Calculated properties

Task: estimate the one-shot HSE06 on r²SCAN+rVV10 orbitals and geometries result for an unsupported 6-cation-layer (100) slab cleaved from ferroelectric o-Hf0.5Zr0.5O2 (Pca21) (polar axis c, Hf and Zr in alternate planes, 1×2 cell, bare, doped with 1 La for Hf and 1 interstitial H per 51 Å² cell, dopants in the second cation layer at the face with the lower vacuum level before doping) (remark: the same calculation in r2SCAN+rVV10 missed its lab check; includes a move of the H to the surface).
Answer: ΔE_seg referenced to the film's central layers (negative if exothermic) -1.050 eV per La

Task: estimate the r²SCAN+rVV10 result for an unsupported 6-cation-layer (100) slab cleaved from ferroelectric o-HfO2 (Pca21) (polar axis [001], bare (1×2) slab, 2 La on Hf sites and 1 oxygen vacancy per 51 Å², dopants in the topmost cation layer) (remark: this method missed its lab check; the doped film is only metastable; the doped film is only metastable with the dopants in the middle).
Answer: ΔE_seg referenced to the film's central layers (negative if exothermic) -1.545 eV per La

Task: estimate the r²SCAN+rVV10 result for a slab model of the tetragonal ZrO2 (101) surface (P42/nmc, free-standing, 6 cation layers) (hkl for a 3.6 × 3.6 × 5.2 Å cell, adsorbate-free, 2 Zr → La substitution + 1 O vacancy per 45 Å² cell, La in cation layer 1 from the surface) (remark: this method missed its lab check; the doped film is only metastable with the dopants in the middle).
Answer: ΔE_seg referenced to the film's central layers (negative if exothermic) -1.068 eV per La